C (No. 227), cleavage along a (111) plane decorated with Li interstitials, Li at the cleaved surface after relaxation, Li areal density 4.56 nm⁻², i.e. 1 per 4 in-plane primitive cells, uncharged cell, interlayer spacing 1.54 Å at the cut
functional: DFT-r2SCAN
QTAIM atomic charge q(Li): 0.89 e
shortest lithium-carbon distance: 2.137 Å
height of lithium relative to the outermost substrate atom: 1.21 Å
Li site moment, m(Li): 0.00 Bohr magnetons

2-atom cluster of iron on an α-cristobalite SiO2(101) slab terminated with 4.9 single silanols nm⁻², no chemical reaction with the support
functional: r²SCAN+rVV10
remark: this method missed its lab check; may include a change of the surface itself; rests on an intact structure that is metastable against reacting with the surface
heaped or upright form energy, taken relative to the flat-lying form: -0.23 eV

CH3CH2CH2 adsorbate on Al/Cu-terminated θ-phase CuAl2(101)
functional: optB88-vdW//rev-vdW-DF2
remark: the same calculation in rev-vdW-DF2 missed its lab check
energy of formation from CH4(g) and H2(g): 1.43 eV

hydroxylated monoclinic ZrO2 (-111) facet with 4.5 μ-OH groups per nm², surface Zr atom (bonded to 6 O, and to Cl of the adsorbate; 1.5 Å below the adsorbate-free surface's top heavy atom; one of 2 alike) beside intact adsorbed AlCl3, surface coverage 0.75 nm⁻²
functional: r²SCAN ΔSCF on r²SCAN+rVV10 geometries
remark: its lab check passed, but had no case like this; a bond of the surface opens; less sure for a transition metal in a compound
Zr 3d5/2 binding energy shift relative to the substrate peak: 0.05 eV
initial-state contribution to the substrate-referenced zirconium 3d5/2 binding-energy shift: 0.00 eV
relaxation contribution to the Zr 3d5/2 chemical shift with respect to the substrate peak: 0.05 eV

4H-SiC, C(Si)–Si(C) center, lowest-energy structure taken separately for each charge
functional: DFT-HSE06
remark: not checked against measurements
Fermi level above EV at which the stable charge state changes between +1 and 0, for a hydrostatic volume change of -1.5%: 0.478 eV
Fermi level above EV at which the stable charge state changes between +1 and 0, for a hydrostatic volume change of +1.5%: 0.435 eV
Fermi level above EV at which the stable charge state changes between +1 and 0, with -2% biaxial strain in the (001) plane: 0.521 eV
Fermi level above EV at which the stable charge state changes between +1 and 0, with +2% biaxial strain in the (001) plane: 0.252 eV
CTL (+1/0) from the valence band edge at -1% strain, [100] uniaxial loading, most favourable orientation: 0.483 eV
CTL (+1/0) from the valence band edge at +1% strain, [100] uniaxial loading, most favourable orientation: 0.433 eV

wurtzite ZnO, Ag(Zn)–In(Zn) center, charge +1, spin 1/2, about C1 symmetry, nucleus: O with 3 Zn at 1.94 to 1.99 Å and 1 Ag at 2.06 Å, 2.06 Å from the atom with the most spin
functional: DD-PBE0 on HSE06 geometries
¹⁷O hyperfine coupling (Axx + Ayy + Azz)/3: -20.8 MHz
anisotropic ¹⁷O hyperfine coupling constant b (A∥ = a + 2b): -25.7 MHz
¹⁷O NQCC: -2.12 MHz
Voronoi spin population of the atom: 0.152 electrons

theta-Al2O3, point defect Mo(i), in the energetically most favorable arrangement on its migration route
functional: DFT-PBEsol
remark: a rival form or path lies close; not checked against measurements
Ω_rel for q = +2 with EF at the valence-band maximum: 14.0 Å^3
relaxation volume in charge state +2 with the Fermi level at the conduction band minimum: 28.3 Å^3

ordered PbZr0.5Ti0.5O3 (No. 160), point defect Fe(Ti)
functional: DFT-HSE06
remark: the carriers may be the host's own; a charge may not be stable; a further charge may be stable; this method missed its lab check
minimum stable charge state: -4 e

interstitial N2 in low-density a-InGaZnO4 (5.24 g/cm³), mean over near-void sites
functional: HISS + transition-state theory with r²SCAN prefactors
remark: a learned potential made the glass; not checked against measurements; a lower hop is often missed; one hop doesn't show how mobile it is
log10 rate of the lowest-barrier N2 diffusion hop, in s⁻¹, charge state 0, T = 100 °C: -13.6
log10 rate of the lowest-barrier N2 diffusion hop, in s⁻¹, charge state 0, T = 250 °C: -6.4
log10 rate of the lowest-barrier N2 diffusion hop, in s⁻¹, charge state 0, T = 400 °C: -2.4

perovskite BaTiO3 with 2 Ca for Ba and 2 Hf for Ti in 8 formula units, one quasi-random cell, stress-free, space group Cm, pseudocubic axes a ≤ b ≤ c
functional: PBEsol on r²SCAN+rVV10 geometries
remark: not checked against measurements
mean Ca Born charge Z* parallel to a: 2.57 e
average Born effective charge of Ca along the b axis: 2.57 e
⟨Z*cc⟩ of Ca: 2.54 e
mean Ba Born charge Z* parallel to a: 2.74 e
average Born effective charge of Ba along the b axis: 2.74 e
⟨Z*cc⟩ of Ba: 2.84 e

Si(100)-(2×1), with one Cl on each dimer atom, etch step Cl(g) → Cl (on its neighbour Si), with none of the surface's bonds parted (the first reaction of Cl• near the C-Si back bond of (*Si)2(*SiCl)CCl; C in place of the reacting Si atom), 1.18 nm² cell
functional: HSE06-D3(BJ)//r²SCAN+rVV10
remark: not checked against measurements; without the halogen atom's spin-orbit coupling
binding energy of the reactant on the surface before reaction (negative if bound): -0.26 eV

bare NiAl(110), ordered monolayer of the phosphonic acid C12H27O3P (R-PO(OH)2 → RPO3H* + ½ H2, R = dodecyl), 4.33 molecules per nm², 1 per cell
functional: optB88-vdW on rev-vdW-DF2 geometries
remark: not checked against measurements
monolayer formation energy per molecule from the uncoated substrate and the vapor (negative values favorable): -3.86 eV

free-standing (211) slab of antipolar orthorhombic (Pbca) HfO2 with 5 cation layers, indexed with a = 10.0 Å, b = 5.2 Å, c = 5.0 Å, 4 × (O → NH) per 89 Å² on each surface
functional: r²SCAN+rVV10
remark: not checked against measurements; sensitive to the arrangement of H
magnitude of the vacuum-level step across the film: 0.00 eV
ionisation energy change ΔIE from the bare film (bulk band-edge reference, two-face average): -0.96 eV

alpha-GaN, Ca(Ga)–F(N) center, charge 0, spin 1/2, about C1 symmetry, nucleus: F with 2 Ga at 1.96 to 1.98 Å and 1 Ca at 2.18 Å, part of the defect, 2.65 Å from the atom with the most spin
functional: r²SCAN on HSE06 geometries
remark: this charge is never the stable one
Voronoi spin population of the atom: 0.104 electrons

reactant complex of the gas-phase oxidative addition Ir(C2H4)(acac) + SiH2Cl2 → IrH(SiHCl2)(C2H4)(acac), singlet; acac: acetylacetonate
functional: ωB97X-D3(BJ)
molar entropy at 298 K and 1 bar referenced to the isolated reactants: -182.2 J/(mol K)
iridium–chlorine interatomic distance for the additional bond joining the reactants: 2.32 Å
Ir-Cl MBO (additional reactant–reactant bond): 0.77
Hirshfeld partial charge summed over the first reactant's atoms: 0.29 e

amorphous multicomponent oxide with In, Ga and Zn cations in a mole ratio of 5:1:3, In atom (neighbours O at 2.07, 2.08, 2.20 and 2.23 Å; nearest metal Zn at 3.19 Å; 2.08 Å from the defect) with the most spin in its sphere at an O vacancy holding one H (charge 0; as H on metal; the missing O was bonded to 2 In and 2 Zn; nearest metals Zn at 2.0 Å, In at 2.1 Å, In at 2.1 Å, Zn at 3.2 Å and Zn at 3.5 Å)
functional: HSE06 on r²SCAN geometries
remark: a learned potential made the glass; it may ionize in a larger cell; this form is never the stable one in HSE06
s contribution to the local spin moment in the PAW sphere: 0.122 electrons
p-orbital spin population in the atom's PAW sphere: 0.074 electrons
d-orbital spin population in the atom's PAW sphere: 0.004 electrons

Ti2N (No. 136), V_Ti–P complex
functional: RPBE on rescaled r²SCAN geometries
remark: not checked against measurements; the lowest interstitial has a host atom off its site, which may take a high barrier to reach; in the undisturbed crystal it would dissolve less, bind to vacancies more strongly and perhaps move faster
common logarithm of the vacancy content per matrix atom that puts half of the P in P–vacancy complexes at 100 °C: -17.6
common logarithm of the vacancy content per matrix atom that puts half of the P in P–vacancy complexes at 400 °C: -10.0
common logarithm of the vacancy content per matrix atom that puts half of the P in P–vacancy complexes at 800 °C: -6.5

free-standing (001) slab of antipolar orthorhombic (Pbca) ZrO2 with 6 cation layers, a × b × c = 10.1 × 5.3 × 5.1 Å for indexing, unterminated, 1 Ti_Zr in a 53 Å² surface cell, dopants in the sub-surface cation layer
functional: r²SCAN on r²SCAN+rVV10 geometries
remark: the same calculation in r2SCAN+rVV10 missed its lab check; includes a lasting rearrangement of the host
Ti seg. energy vs. mid-film position (favorable when negative): -0.249 eV per Ti

O vacancy in the interfacial region of orthorhombic Hf0.5Zr0.5O2(100) on amorphous SiO2, a-SiO2 side of interface 1, d = 1.9 Å
functional: DFT-r2SCAN
remark: one site in one model; shallow levels aren't counted; the defect moves or rebonds away from this site; a nearby site is lower; a lower state of another sort isn't counted
equilibrium defect charge state for EF at the orthorhombic Hf0.5Zr0.5O2 VBM: 2 e
stable charge state with the Fermi level at the CBM of orthorhombic Hf0.5Zr0.5O2: 0.00 e

inward diffusion of N at γ-TiAl(110) terminated by Al, indices of the four-atom cell, the most weakly bound atom of an adsorbed layer of 4.4 N atoms/nm² (3 per cell), with the others left on the surface, from its most stable site on the surface to that up to 2.15 Å deep
functional: rev-vdW-DF2 + harmonic transition-state theory
remark: not checked against measurements; the shallow and deep sites lie at nearly one depth
log₁₀ k (T = 200 °C, k in s⁻¹): 6.3
log₁₀ k (T = 300 °C, k in s⁻¹): 7.5
log₁₀ k (T = 400 °C, k in s⁻¹): 8.4

RuAl (No. 221), scandium diffusing by the vacancy mechanism, Al-site substitutional–vacancy pair, vacancy also on the Al site
functional: PBEsol on r²SCAN geometries
remark: the same calculation in r2SCAN missed its lab check; a structure wasn't relaxed in its final electronic state; an upper bound; the vacancy wasn't relaxed in its final electronic state
activation energy of diffusion at a fixed vacancy concentration: 3.20 eV

the reaction TiBr* → Ti* + Br* on Si/Ti-terminated C54-TiSi2(131) (axes a < b < c)
functional: rev-vdW-DF2
remark: this method puts whole depositions too far uphill
reaction energy at infinite separation of the adsorbed species: 0.63 eV

Ta3N5 with an amorphous structure, reaction Ta-N + H2S → Ta-SH + H-N of one molecule with one Ta-N bond, one bond selected for low product energy, r = 1.94 Å, CN(attacked Ta) = 5 N, CN(leaving N) = 3 Ta, angles to the bond at the leaving atom 100° and 102°
functional: rev-vdW-DF2 on r²SCAN+rVV10 geometries
remark: the same calculation in r2SCAN+rVV10 missed its lab check on reaction energies; a learned potential made the glass; other bonds change too; the search is unsure in glasses with a metal; the molecule falls apart with no barrier; the attacked bond doesn't fully break
reaction energy relative to the gas-phase molecule and the pristine glass (negative = exothermic): -0.44 eV

β-Si3N4(10-10) with 4.5 NH2 and 4.5 NH per nm², gain peak (mostly the antisymmetric C-H stretch of CH3 bonded to Si) in the infrared difference spectrum (after less before, reacting groups only, field normal to the surface, 20 cm-1 line width) of the step N-H* + SiMe3(NMe2) → N-SiMe3* + HNMe2, 1.3 nm² cell
functional: r²SCAN+rVV10
remark: not checked against measurements; the product may have lower forms
ΔIIR gained per cell (equal-height single line): 15 km/mol